Calculated properties

Q: What does DFT (r2SCAN) give for Mn3Rh2Ir2 (No. 139)?
A: The V/N is 13.6 A^3/atom.

Task: estimate the DFT (PBEsol) result for CuZr4Sn3Te4 (No. 111).
Answer: bulk modulus K 97 GPa

Q: What does DFT (r2SCAN) give for the (0001) surface of Hf2Sn2C (P63/mmc) (remark: on (0001), next to Sn)?
A: The dissociative adsorption barrier of gas-phase H2 (r2SCAN) is 0.72 eV, the energy of the H2 dissociation transition state with the r2SCAN functional is 0.72 eV and the r²SCAN co-adsorption energy of adjacent H2 fragments is 0.01 eV.

Task: estimate the DFT (r2SCAN) result for Cu18Ni4Te15 (P4mm).
Answer: formation energy from the elements -0.01 eV/atom